| Crystal | Space group | System | Theory | Remark | Substitution energy [eV] |
|---|---|---|---|---|---|
| Ti2HfGeO8 | Cm, monoclinic | point defect Zr_Ti (5-fold site), 1-in-6 replacement | r2SCAN-L | doubtful: it includes the strain energy of another functional's geometry | -0.85 |
| SnNiY | P31m, trigonal | point defect In_Sn, 1-in-9 replacement | DFT-HSE06 | - | 0.49 |
| WP2 | Cmc21, orthorhombic | point defect Cu_W, 1-in-12 replacement | SevenNet-0 (machine-learned potential) | - | 1.69 |
| Sc3NiAu2 | P4/mmm | Cd substituting for Au, 1 in 8 | DFT-PBEsol | doubtful | 1.07 |
| VMo3S4Te4 | Pm, monoclinic | point defect Cl_Te (site 3 of 4), 1-in-8 replacement | r2SCAN+D3(BJ) | - | -0.38 |
| ZnCd5S3Te3 | Cm, monoclinic | point defect Hg_Cd (site 2 of 5), 1-in-15 replacement | rev-vdW-DF2 | doubtful: it includes the strain energy of another functional's geometry | 0.93 |
| Ta2GaC MAX phase | P63/mmc | Co substituting for Ta, 1 in 16 | DFT-PBEsol | - | 1.99 |
| In8PAs7 | Cm | S substituting for As (site 4 of 7), 1 in 21 | DFT-PBEsol | doubtful | -0.28 |